GW (G₀W₀@HSE06) run on TlKO (C2/m), -2.4% uniaxial strain parallel to [010] finished: calculated lowest direct band-gap energy E_dir = 3.104 eV
mBJ run on V₂Ag₃LiK₂O₈ (P-4), (001) biaxial strain, ε∥ = +2%, ε⊥ = 0 finished: calculated lowest direct band-gap energy E_dir = 2.377 eV
DD-r2SCANH run on Bi₂SrO₆ (P-31m), +3% uniaxial strain parallel to [11-20] finished: calculated lowest direct band-gap energy E_dir = 3.403 eV, median of the optical transition energies = 9.352 eV
HSE06@PBE run on TaNbO5 (Pm), at 5 GPa finished: calculated lowest direct band-gap energy E_dir = 4.535 eV